Computed values

N dopant at the O site of amorphous In-Zn-O with cation ratio In:Zn = 5:1, 3-fold O site, pre-defect distances 1.87/1.91 Å to Zn and 2.03 Å to In by hybrid DFT (HSE06) (remark: a learned potential made the glass; not checked against measurements, and a related check on crystals missed; one site in one model) -> trap level Et − Ev (+1/-1) 1.98 eV